Computed values

With RPA@r²SCAN, we obtain for CsYS2 (R-3m) an E_form of -2.25 eV/atom.